Calculated properties

* Au₂HfIn [No. 123]: r2SCAN meta-GGA mean Bader charge (Au) -1.11 e, mean Bader charge (Hf) 1.68 e, mean Bader charge (In) 0.54 e